{"formula": "Li2SiSO6", "sg": "R3, #146", "xc": "hybrid DFT (HSE06)", "mean atomic volume [Å3/atom]": 8}
{"formula": "IrBa3O6", "sg": "Fm-3m, #225", "xc": "vdW-DF-C09", "mean density of states in a window of roughly ±0.2 eV centred on E_F [states/eV per atom]": 0.423, "electron spin polarization in an energy window around E_F [%]": 48.88, "maximum atom-resolved spin moment [μB]": 1.294}
{"formula": "W3Zr3C5", "sg": "Cm, #8", "case": "(001) biaxial strain, ε = +2%", "xc": "DFT (r2SCAN)", "maximum first-shell bond length around carbon [Å]": 2.394, "strain perpendicular to the (001) plane [%]": -1.226}
{"formula": "Co2PtNi", "sg": "Amm2", "xc": "DFT (LDA)", "remark": "doubtful: it includes the strain energy of another functional's geometry", "formation energy from the elements [eV/atom]": 0.0}
{"formula": "Ca2Co2SiN", "sg": "Immm", "case": "-1.5% biaxial strain in the (010) plane", "xc": "MS1", "mean density of states in a window of roughly ±0.2 eV centred on E_F [states/eV per atom]": 0.463}
{"formula": "CdCs2ClI3", "sg": "Immm, #71", "xc": "BEEF-vdW", "mean atomic volume [Å3/atom]": 47}
{"formula": "2H-copper(I) gallium oxide", "case": "uniaxially strained by +2% along [0001], zero transverse strain", "xc": "mBJ", "electron effective mass [m_e]": 0.55}
{"formula": "elemental nitrogen", "sg": "P42/mnm, #136", "case": "under an applied pressure of 4 GPa", "xc": "TASK", "electron effective mass [m_e]": 1.39}
{"formula": "ZnSn2Pb2S5", "sg": "R3m, #160", "xc": "DFT (r2SCAN)", "remark": "doubtful: it relaxed to a cell whose proportions differ from the given one's by over 8%", "mean atomic volume [Å3/atom]": 25}
{"formula": "CsMg3ZnPAs2", "sg": "Pmm2", "xc": "hybrid DFT (HSE06)", "calculated bandgap energy [eV]": 1.8}
{"formula": "Ag4Ni", "sg": "Immm, #71", "xc": "DFT (r2SCAN)", "mean density of states in a window of roughly ±0.2 eV centred on E_F [states/eV per atom]": 0.474, "Hill shear modulus [GPa]": 29.68, "polycrystalline Young's modulus (Hill) [GPa]": 82.16, "Hill-averaged Poisson ratio": 0.384, "longitudinal sound velocity v_l (polycrystalline) [km/s]": 3.923, "transverse acoustic velocity v_T in polycrystalline form [km/s]": 1.700}
{"formula": "K2TeBr4I2", "sg": "C2/m, #12", "case": "-3% (010) biaxial strain, out-of-plane dimension fixed", "xc": "hybrid DFT (HSE06)", "electron effective mass [m_e]": 0.53}
{"formula": "disodium hexafluoroiridate", "sg": "P-31m, #162", "case": "under an applied pressure of 10 GPa", "xc": "hybrid DFT (HSE06)", "remark": "doubtful", "calculated bandgap energy [eV]": 2.0}
{"formula": "Cd6S2SeTe3", "sg": "P3m1, #156", "xc": "DFT-PBEsol", "remark": "doubtful: the gap is so narrow that the bands may be crossed or inverted", "calculated lowest direct band-gap energy E_dir [eV]": 0.050}
{"formula": "Au3Ge", "sg": "Pmmn, #59", "xc": "PET-OMat-S (machine-learned potential)", "mean atomic volume [Å3/atom]": 18}
{"formula": "RuWV6", "sg": "P4/mmm, #123", "xc": "hybrid DFT (HSE06)", "remark": "doubtful: it includes the strain energy of another functional's geometry", "formation energy from the elements [eV/atom]": -0.2}